Simulation summary

| Compound | System | Functional | Remark | Activation barrier relative to the adsorbed state [eV] | Apparent activation barrier relative to the separated reactants [eV] | Ea,rev (from the adsorbed products) [eV] |
|---|---|---|---|---|---|---|
| Si(111), with one H on each top Si atom | etch step (*Si)SiH2(OH) + HF(g) + H2O(g) → *SiH + H2O(g) + SiH2F(OH)(g) (HF breaking the last Si-Si back bond, with H2O as the proton's relay), 1.15 nm² cell | ωB97M-V//r2SCAN+rVV10 | r2SCAN+rVV10 missed its lab check on barriers | 1.39 | 0.51 | 2.25 |